## FeSc₃(001) slab (Cmcm)
r2SCAN results
work function: 2.95 eV

## La₂Te(112) slab (I4/mmm)
PBEsol results
work function: 2.86 eV

## In₅Ag₂Na(100) slab (Immm)
r2SCAN results
work function: 4.01 eV

## Sn₂Pd₂Nd(111) slab (P4/nmm)
r2SCAN results
work function: 4.02 eV

## InNi₆Sc₁₂(100) slab (Im3̄)
r2SCAN results
work function: 3.28 eV

## RuCu2Al7 (P4/mnc), (112) surface
r2SCAN results
work function: 4.22 eV

## Ba₃Ge₂N₂(111̄) slab (P2₁/m)
r2SCAN+rVV10 results
work function: 1.92 eV

## OsTaTi₄(310) slab (C2/m)
r2SCAN results
work function: 4.49 eV

## Mn3Fe (Immm), (010) surface
r2SCAN+rVV10 results
work function: 4.58 eV

## Rh₂YB₂C(101) slab (I4/mmm)
r2SCAN results
work function: 3.23 eV

## SnRh₂La₂(021) slab (C2/c)
r2SCAN results
work function: 3.14 eV

## TiMoN2 (P63/mmc), (10-11) surface
r2SCAN results
work function: 2.90 eV

## IrRuSc₂(211) slab (Fm3̄m)
r2SCAN results
work function: 3.60 eV

## Pd₄PrSb₂(211) slab (P4₂/mnm)
r2SCAN results
work function: 4.32 eV

## Cu₆Zr₅(131) slab (Cmmm)
r2SCAN results
work function: 4.08 eV

## Pr3Sn5 (Cmcm), (112) surface
r2SCAN results
work function: 3.97 eV

## HfPdCu (I4mm), (110) surface
r2SCAN results
work function: 4.40 eV

## Heusler SnMnCo₂(210) slab
r2SCAN+rVV10 results
work function: 4.31 eV

## Al₃MgCa(110) slab (I4̄m2)
r2SCAN results
work function: 3.91 eV

## Cu₆La₂Ca(112̄1) slab (P6/mmm)
r2SCAN results
work function: 3.18 eV

## Bi₂RuGd₆(101̄0) slab (P6̄2m)
r2SCAN results
work function: 3.13 eV

## Nb₂Ti₂C₃(201) slab (C2/m)
r2SCAN results
work function: 3.40 eV

## Ti2TlC (P63/mmc), (10-12) surface
r2SCAN results
work function: 3.35 eV

## GaZr₂N(213̄0) slab (P6₃/mmc)
r2SCAN results
work function: 3.08 eV

## Zr₅CSb₃(112̄0) slab (P6₃/mcm)
r2SCAN results
work function: 4.17 eV

## Cr₃Mo(010) slab (Cmcm), no spin
LDA results
work function: 4.95 eV

## half-Heusler PtHoSb(100) slab
r2SCAN+rVV10 results
work function: 3.84 eV

## Zr₅HfSi₄(121) slab (P4/m)
r2SCAN results
work function: 3.72 eV

## Ti6C5 (C2/m), (10-1) surface
r2SCAN results
work function: 3.93 eV

## Pd₃Co₄(001) slab (I4/mmm)
r2SCAN results
work function: 4.82 eV

## Os2NbGa (Fm-3m), (331) surface
r2SCAN results
work function: 4.50 eV

## AlOs₃Gd₂(101̄1) slab (P6₃/mmc)
r2SCAN results
work function: 3.06 eV